Within r²SCAN, the cubic ZrBaO3(110) surface [Pm-3m] (terminated by a half layer of O over BaZrO, from the bulk band edges) is found to have an IP of 6.25 eV.
the Hf3O3N2(010) surface [Cm] (terminated by Hf3O3N2 over Hf3O3N2, from the bulk band edges) was studied in HSE, where its IP equals 5.94 eV.
Within r²SCAN, the CaSr2BN3(101) surface [P4/mmm] (terminated by a half layer of Ca over Sr, from the bulk band edges) is found to have an IP of 2.29 eV.
the α-As2Se3(021) surface (terminated by 2 Se over As, from the bulk band edges) was studied in r2SCAN+rVV10, where its IP equals 5.91 eV.
Within r²SCAN, the (010) surface of Ca3Si8P14 [P21/c] (ending in 3 P over 3 Si, from the bulk band edges) is found to have an IP of 5.22 eV.
the C28H28Cu2I2N6S2(001) surface [P-1] (terminated by 2 H (out of CH2) over a half layer of H, N, C, C, C, S (out of HS) and CH, from the bulk band edges) was studied in HSE, where its IP equals 5.01 eV.
Within r2SCAN+rVV10, the (001) surface of NaAu(CN3S2)2·3H2O [P-1] (ending in H over O, from the bulk band edges) is found to have an IP of 4.88 eV.
Within r²SCAN, the (001) surface of RbGd2CuS4 [Cmcm] (ending in S over Gd, from the bulk band edges) is found to have an IP of 5.11 eV.
The (010) surface of Ge4Se3S [Pmn21] (ending in Ge2Se2 over Ge2SeS, from the bulk band edges) was studied in r²SCAN, where its IP equals 4.49 eV.
the IrY6I10(011) surface [P-1] (terminated by I over I (out of YI), I, Y (out of YI), Y and Y, from the bulk band edges) was studied in HSE, where its IP equals 4.26 eV.
the Ga3CuAs2Se2(001) surface [P-4m2] (terminated by a half layer of Cu over Se, from the bulk band edges) was studied in r²SCAN, where its IP equals 4.77 eV.
Within r²SCAN, the YNaGeO4(010) surface [Pnma] (terminated by a half layer of Na over O, from the bulk band edges) is found to have an IP of 6.44 eV.